Calculated properties

Q: What does r2SCAN give for Ge2N2O (Cmc21) (+2% uniaxial strain parallel to [010])?
A: The ΔE vs. the undeformed cell is 2.616 meV atom⁻¹ and the σ_uniaxial (tensile > 0) is 3.212 GPa.

Q: What does r2SCAN give for LaScSe2 (P4/mmm) (fixed YScSe2 cell)?
A: The bulk resistivity × MFP, basal plane is 10.57 10⁻¹⁶ Ω m² and the ρλ along the c-axis is 10.38 10⁻¹⁶ Ω m².